We ran HSE06 on Sc2Te3 in R-3c and found that its calculated E_gap is 1.05 eV.